{"compound": "orthorhombic N4 Na2 Re1 Tm1", "space_group": "#31", "method": "r2SCAN", "electron effective mass [m0]": 2.60}
{"compound": "Sr7Ge6", "space_group": "Pnma", "method": "r2SCAN", "spontaneous magnetization [T]": 0.019, "electron spin polarisation at εF [%]": -25}